[harmonic transition-state theory on optB88-vdW//rev-vdW-DF2] AlHBr* → AlH* + Br* on Mo(110) (remark: the same calculation in rev-vdW-DF2 missed its lab check on barriers; a bond is so stretched that an adsorbate may be little more than its pieces; no saddle, as the path falls straight to the products): log10 of the forward rate constant in s⁻¹ (200 °C) = 12.7, log10 of the forward rate constant in s⁻¹ (300 °C) = 12.7, log10 of the forward rate constant in s⁻¹ (400 °C) = 12.7
[r²SCAN ΔSCF] amorphous InGaZnO4 of low density (5.53 g/cm³), Zn atom (neighbours O at 1.90, 1.99, 2.02, 2.21 and 2.36 Å; nearest metal Ga at 2.78 Å), defect-free, quenched sample 5 (remark: not checked against measurements; a learned potential made the glass): core-level Zn 2p binding-energy shift (relative to its element's mean in the defect-free film) = 0.09 eV
[DFT (r2SCAN)] polar orthorhombic (Pca21) ZrO2 with Ni on 6.25% of the cation sites and compensating vacancies on 3.12% of the O sites, stress-free, one quasi-random Zr30Ni2O62 cell, uniform polarization reversal with oxygen crossing the cation planes, through Pbcm (remark: the same calculation in r2SCAN+rVV10 missed its lab check; real films switch at far lower fields): intrinsic coercive field from the path's steepest slope (forward) = 25.1 MV/cm, intrinsic coercive field from the path's steepest slope (backward) = 11.1 MV/cm
[B2GP-PLYP-D3(BJ)//ωB97X-D3(BJ)] reaction TeHCl(g) + e⁻ → TeCl⁻(g) + H(g) (remark: not checked against measurements): thermochemical threshold energy at 0 K = 0.21 eV
[scalar-relativistic r²SCAN] free pair of neutral beryllium and platinum atoms, lowest electronic state found, the interaction energy over the bare nuclei's repulsion (remark: not checked against measurements; lacks spin-orbit coupling, which matters here): screening function (0.7 Å apart) = 0.0257, screening function (0.8 Å apart) = 0.0176, screening function (0.9 Å apart) = 0.0120, screening function (1 Å apart) = 0.00787, screening function (1.1 Å apart) = 0.00493, screening function (1.2 Å apart) = 0.00285
[hybrid DFT (HSE06)] O-site F dopant in amorphous InGaZnO (In/Ga/Zn = 4/1/1), at an O site originally bonded to In at 2.12 Å, In at 2.15 Å, In at 2.17 Å, In at 2.20 Å (remark: a learned potential made the glass; not checked against measurements; one site in one model): reaction energy of filling the O vacancy (negative if favourable) (from ½F2, charge 0 when empty and +1 when filled, Fermi level at the conduction band minimum) = -4.59 eV, reaction energy of filling the O vacancy (negative if favourable) (from ½F2, charge +2 when empty and +1 when filled, Fermi level at the conduction band minimum) = -3.29 eV
[r²SCAN+rVV10 on rescaled rev-vdW-DF2 geometries] Mo substituting for one Ir atom at a depth of 4.4 Å in Ir(111) (remark: the same calculation in rev-vdW-DF2 missed its lab check on pure metals): substitution energy (Mo taken from solid Mo, Ir returned to solid Ir) = -1.32 eV
[HSE06 on r²SCAN geometries] amorphous In-Ga-Zn oxide (In:Ga:Zn = 1:1:4), O atom (bonded to 1 In, 1 Ga and 2 Zn; to 1 Ga and 2 Zn without the defect; 3.86 Å from the defect) at interstitial H (charge +1; as a hydroxyl; nearest metals Zn at 2.3 Å, Zn at 2.4 Å, Zn at 2.4 Å, In at 2.5 Å and Zn at 2.6 Å) (remark: such values missed their lab check; a learned potential made the glass; includes a lasting rearrangement of the glass): quadrupole coupling C_Q of ¹⁷O = 3.74 MHz
[TASK] an O vacancy near the interface of SiO2 on Si(110), 3.5 Å into the amorphous SiO2 from interface 1, at a site bonded to 2 Si (remark: one site in one model; one charge is only metastable; not converged with the cell's size; the same calculation in HSE06 missed its lab check): transition level above valence band of Si (+2/+1) = -1.03 eV, transition level above valence band of Si (+2/0) = -1.57 eV
[r²SCAN+rVV10] AlN(10-10), with one NH2 on each top Al and one H on each top N, band of the rock of CH3 bonded to N (mixed with the rock of CH3 bonded to C; the 2nd highest in wavenumber of 3 such; 5 modes per cell) at the reacting site after the step N-H* + Hf(NEtMe)4 → N-Hf(NEtMe)3* + HNEtMe, 0.9 nm² cell (remark: not checked against measurements; noisy force constants; the product may have lower forms): infrared intensity (per cell, field normal to the surface) = 7.2 km/mol
[transition-state theory on ωB97M-V//r²SCAN+rVV10] amorphous Ta2O5 with 4.7 OH per nm², MoO2Cl2 adsorbed on a full inhibitor layer of butanethiol (bound by BuSH + OH* → C4H9S* + H2O; 3.1 per nm²), 1.27 nm² cell, gas at 10 Pa (remark: not checked against measurements; one patch of a glass that a learned potential made; the slab has a lower form; with estimated vibrations): log10 of the equilibrium fractional coverage by the intact molecule, ignoring reactions (400 °C) = -7.2
[HSE06 on r²SCAN+rVV10 geometries] Hf0.5Zr0.5O2 (polar orthorhombic, Pca2_1) co-doped with La on 6.25% and Al on 6.25% of cation sites, with charge-compensating vacancies on 3.12% of the O sublattice, stress-free, one quasi-random Hf14Zr14La2Al2O62 cell (remark: not checked against measurements; the polar phase is strongly distorted): theoretical band gap (counting any defect levels) = 5.16 eV